In₂PdLa₂(001) surface (C2/m, no. 12), 11.3 Å film; GGA-PBEsol; surface energy 0.81 J/m²
Co₃PdSiGe₃(010) surface (Cm, no. 8), 8.9 Å film; r²SCAN; density of states within about 0.2 eV of the Fermi level 0.577 states/eV per atom
Al₄Co₂Ir(0001) surface (R3̄m, no. 166), 19.4 Å film; GGA-PBEsol; surface energy 1.93 J/m²
ordered InAs₀.₇₅Sb₀.₂₅ (I4̄2m, no. 121), neutral As antisite on the Sb site (AsSb), 32-atom cell; HSE; calculated gap between filled and empty levels 0.178 eV
CuNi₂Co (R3̄m, no. 166); HSE; calculated band gap 0.00 eV
Al₂TiSr₃O₉ (P3̄m1, no. 164), neutral Sr monovacancy (VSr) (site 2 of 2), 45-atom cell; MN12-L; density of states within about 0.4 eV of the Fermi level 0.588 states/eV per atom
Pd₅CrP (P4/mmm, no. 123), substitutional C on the P site (CP), 1 in 4; GGA-PBEsol; density of states within about 0.4 eV of the Fermi level 0.708 states/eV per atom; spin polarisation near the Fermi level 69.94 %; net spin moment of the cell 12.86 μB; largest spin moment on one atom 3.053 μB
AuNiPd₂(112̄0) surface (R3̄m, no. 166), 5.5 Å film; AM05 (remark: doubtful: it includes the strain energy of another functional's geometry); surface energy 1.90 J/m²
Ti2VMo2 (R-3m), (0001) surface, 4.5 Å film; GAM; work function 3.39 eV
LiAlO2 (I41/amd); HSE; lattice constant a 3.862 Å; lattice constant c 8.315 Å; vs lab value: a = 3.887, c = 8.3 Å (δ)
Al₂CuAu₆(010) surface (Fmmm, no. 69), 11.2 Å film; HSE; work function 4.57 eV
Zn₄PdHf (P6/mmm, no. 191), substitutional Cd on the Zn site (CdZn), 1 in 24; r²SCAN; substitution energy 0.62 eV
MoTi₄(100) surface (I4/m, no. 87), 10.7 Å film; r²SCAN; mean distance to the nearest neighbour 2.639 Å; distance between the film's outermost nuclei 9.633 Å; shortest distance between two atoms 2.579 Å
AlPt₅Hf (P4/mmm, no. 123), neutral Hf antisite on the Al site (HfAl), 28-atom cell, from the pure elements; GGA-PBEsol; formation energy 1.21 eV
FeMnCr₆ (P4/mmm, no. 123); GGA-PBEsol (remark: doubtful); density of states within about 0.4 eV of the Fermi level 1.161 states/eV per atom; spin polarisation near the Fermi level 27.14 %; largest spin moment on one atom 1.291 μB
NiPt₃Fe₂(101) surface (P4/mmm, no. 123), 10.4 Å film; HSE; calculated band gap 0.00 eV
IrCr₃Hf₂ (P6₃/mmc, no. 194); HSE; formation energy 0.19 eV per atom
CuRaB₂O₅ (C2, no. 5), neutral Cu self-interstitial (Cuᵢ), 27-atom cell; rev-vdW-DF2+U; largest spin moment on one atom 0.675 μB
Zr3Ti2NbSn2Pb (Amm2); HSE; volume 21.0 Å³ per atom
Ta5Ti3C8 (R3m), P substituting for C (site 2 of 8), 12.5% P; HISS; density of states within about 0.4 eV of the Fermi level 0.277 states/eV per atom
Fe₂Ti₄As₃(010) surface (Amm2, no. 38), 16.6 Å film; r2SCAN+rVV10 (remark: doubtful: it includes the strain energy of another functional's geometry); surface energy 1.97 J/m²
cubic TaC, substitutional Cr on the Ta site (CrTa), 1 in 16; r²SCAN; substitution energy 1.57 eV
Al₁₁Hf₅ (P4mm, no. 99), substitutional Ni on the Al site (NiAl) (site 2 of 7), 1 in 22; HSE (remark: doubtful: it includes the strain energy of another functional's geometry); substitution energy -0.15 eV
V₉Te₈ (P1, no. 1); MACE-MPA-0 (machine-learned potential); volume 21.1 Å³ per atom
CoPtZn2 (Fm-3m), (110) surface, 6.2 Å film; GGA-PBEsol (remark: doubtful); spin polarisation near the Fermi level -62.59 %
Y3PdAl3Si2, (10-10) film, about 12 Å thick (on the ordered crystal's own axes), with La for the outermost Y; HSE; work function 2.23 eV
Ir₄Re (I4/m, no. 87); LAK; density of states within about 0.4 eV of the Fermi level 0.803 states/eV per atom
Ga₄Ca (Fmmm, no. 69); GGA-PBEsol; lattice constant a 6.096 Å; lattice constant b 6.074 Å; lattice constant c 10.59 Å; density 5.403 g/cm³; mean distance to the nearest neighbour 2.661 Å; mean distance from Ga to its 4 nearest neighbours 2.565 Å
W₃V₃Nb₂ (Cmmm, no. 65); HSE; calculated band gap 0.00 eV
RuPSe(010) surface (P2₁/c, no. 14), 5.9 Å film; GGA-PBEsol; surface energy 1.38 J/m²
Al₄GaCu₇ (P1̄, no. 2), neutral Ga antisite on the Al site (GaAl) (next to 4 Al and 8 Cu), 24-atom cell; HISS; density of states within about 0.4 eV of the Fermi level 0.172 states/eV per atom
Li₄OBr₂(100) surface (I4/mmm, no. 139), 3.9 Å film; WC; ionization energy 5.69 eV